{"formula": "Zn2CuIrBa4", "sg": "P-6m2", "xc": "r2SCAN+rVV10", "Fermi-level DOS projected onto Ba 5d orbitals (per eV per Ba atom)": 0.68, "Fermi-level DOS projected onto Ir 5d orbitals (per eV per Ir atom)": 0.34, "Fermi-level DOS projected onto Cu 3d orbitals (per eV per Cu atom)": 0.043, "Fermi-level DOS projected onto Zn 3d orbitals (per eV per Zn atom)": 0.007}
{"formula": "Cu3RuLa2", "sg": "Cm", "xc": "r2SCAN", "Fermi-level DOS projected onto La 5d orbitals (per eV per La atom)": 0.43, "Fermi-level DOS projected onto La 4f orbitals (per eV per La atom)": 0.058, "Fermi-level DOS projected onto Ru 4d orbitals (per eV per Ru atom)": 0.63, "Fermi-level DOS projected onto Cu 3d orbitals (per eV per Cu atom)": 0.081}
{"formula": "MnCuAu4", "sg": "C2/m", "xc": "r2SCAN", "Fermi-level DOS projected onto Mn 3d orbitals (per eV per Mn atom)": 0.34, "Fermi-level DOS projected onto Cu 3d orbitals (per eV per Cu atom)": 0.15, "Fermi-level DOS projected onto Au 5d orbitals (per eV per Au atom)": 0.080}
{"formula": "BiSnCa", "sg": "Cmcm", "xc": "r2SCAN+rVV10", "Fermi-level DOS projected onto Ca 3d orbitals (per eV per Ca atom)": 0.36, "Fermi-level DOS projected onto Sn 5s orbitals (per eV per Sn atom)": 0.059, "Fermi-level DOS projected onto Sn 5p orbitals (per eV per Sn atom)": 0.64, "Fermi-level DOS projected onto Bi 6s orbitals (per eV per Bi atom)": 0.029, "Fermi-level DOS projected onto Bi 6p orbitals (per eV per Bi atom)": 0.35}
{"formula": "Sn4SbP2", "sg": "R-3m", "xc": "r2SCAN+rVV10", "Fermi-level DOS projected onto Sn 5s orbitals (per eV per Sn atom)": 0.082, "Fermi-level DOS projected onto Sn 5p orbitals (per eV per Sn atom)": 0.16, "Fermi-level DOS projected onto Sb 5s orbitals (per eV per Sb atom)": 0.010, "Fermi-level DOS projected onto Sb 5p orbitals (per eV per Sb atom)": 0.33, "Fermi-level DOS projected onto P 3p orbitals (per eV per P atom)": 0.19}
{"formula": "BaCaPd4In2", "sg": "P-6m2", "xc": "r2SCAN", "Fermi-level DOS projected onto Ba 5d orbitals (per eV per Ba atom)": 0.46, "Fermi-level DOS projected onto Ca 3d orbitals (per eV per Ca atom)": 0.26, "Fermi-level DOS projected onto Pd 4d orbitals (per eV per Pd atom)": 0.17, "Fermi-level DOS projected onto In 5s orbitals (per eV per In atom)": 0.063, "Fermi-level DOS projected onto In 5p orbitals (per eV per In atom)": 0.60}
{"formula": "MoZn", "sg": "I4/mmm", "xc": "r2SCAN", "Fermi-level DOS projected onto Mo 4d orbitals (per eV per Mo atom)": 0.49, "Fermi-level DOS projected onto Zn 3d orbitals (per eV per Zn atom)": 0.011}
{"formula": "Pd4Co3CaO12", "sg": "Im-3", "xc": "r2SCAN+U", "Fermi-level DOS projected onto Ca 3d orbitals (per eV per Ca atom)": 0.022, "Fermi-level DOS projected onto Co 3d orbitals (per eV per Co atom)": 0.35, "Fermi-level DOS projected onto Pd 4d orbitals (per eV per Pd atom)": 0.64, "Fermi-level DOS projected onto O 2p orbitals (per eV per O atom)": 0.25}
{"formula": "GaAg6Mg2", "sg": "P4_2/mnm", "xc": "r2SCAN", "Fermi-level DOS projected onto Ag 4d orbitals (per eV per Ag atom)": 0.034, "Fermi-level DOS projected onto Ga 4s orbitals (per eV per Ga atom)": 0.060, "Fermi-level DOS projected onto Ga 4p orbitals (per eV per Ga atom)": 0.50}
{"formula": "Ga2Pt2YCa", "sg": "P-3m1", "xc": "r2SCAN", "Fermi-level DOS projected onto Ca 3d orbitals (per eV per Ca atom)": 0.32, "Fermi-level DOS projected onto Y 4d orbitals (per eV per Y atom)": 0.52, "Fermi-level DOS projected onto Pt 5d orbitals (per eV per Pt atom)": 0.25, "Fermi-level DOS projected onto Ga 4s orbitals (per eV per Ga atom)": 0.041, "Fermi-level DOS projected onto Ga 4p orbitals (per eV per Ga atom)": 0.79}
{"formula": "Ga2CoMg", "sg": "P2_1/c", "xc": "r2SCAN", "Fermi-level DOS projected onto Co 3d orbitals (per eV per Co atom)": 0.30, "Fermi-level DOS projected onto Ga 4s orbitals (per eV per Ga atom)": 0.013, "Fermi-level DOS projected onto Ga 4p orbitals (per eV per Ga atom)": 0.093}
{"formula": "Ca3Sn4Te8", "sg": "C2/m", "xc": "r2SCAN+rVV10", "Fermi-level DOS projected onto Ca 3d orbitals (per eV per Ca atom)": 0.088, "Fermi-level DOS projected onto Sn 5s orbitals (per eV per Sn atom)": 0.22, "Fermi-level DOS projected onto Sn 5p orbitals (per eV per Sn atom)": 0.062, "Fermi-level DOS projected onto Te 5s orbitals (per eV per Te atom)": 0.005, "Fermi-level DOS projected onto Te 5p orbitals (per eV per Te atom)": 0.24}
{"formula": "Al2AuBa2", "sg": "C2/c", "xc": "r2SCAN", "Fermi-level DOS projected onto Ba 5d orbitals (per eV per Ba atom)": 0.72, "Fermi-level DOS projected onto Au 5d orbitals (per eV per Au atom)": 0.071, "Fermi-level DOS projected onto Al 3p orbitals (per eV per Al atom)": 0.53}
{"formula": "Au6Pd12Hf", "sg": "R-3", "xc": "r2SCAN", "Fermi-level DOS projected onto Hf 5d orbitals (per eV per Hf atom)": 0.17, "Fermi-level DOS projected onto Pd 4d orbitals (per eV per Pd atom)": 0.43, "Fermi-level DOS projected onto Au 5d orbitals (per eV per Au atom)": 0.11}
{"formula": "SnInMg6", "sg": "P4/mmm", "xc": "r2SCAN", "Fermi-level DOS projected onto In 5s orbitals (per eV per In atom)": 0.054, "Fermi-level DOS projected onto In 5p orbitals (per eV per In atom)": 0.72, "Fermi-level DOS projected onto Sn 5s orbitals (per eV per Sn atom)": 0.041, "Fermi-level DOS projected onto Sn 5p orbitals (per eV per Sn atom)": 0.44}
{"formula": "IrNi2Sr2", "sg": "Immm", "xc": "r2SCAN", "Fermi-level DOS projected onto Sr 4d orbitals (per eV per Sr atom)": 0.18, "Fermi-level DOS projected onto Ni 3d orbitals (per eV per Ni atom)": 0.62, "Fermi-level DOS projected onto Ir 5d orbitals (per eV per Ir atom)": 0.84}